First-principles data

When ZrGe2SiO8 (Imm2) is calculated with PBEsol (remark: doubtful: it includes the strain energy of another functional's geometry), the ΔE vs. Cmm2 order is -4.761 meV atom⁻¹.

We ran LDA on ordered In0.625Sc0.375N (P-4) (remark: doubtful: it includes the strain energy of another functional's geometry) and found that its ΔE vs. Cmm2 order is 1.288 meV atom⁻¹.